DFT (PBEsol) gives InGaBP3 in P3m1 an a-axis length of 3.724 Å, a unit-cell edge length c of 9.377 Å, a crystallographic density D_x of 4.251 g/cm3 and a mean nearest-neighbour distance of 2.198 Å.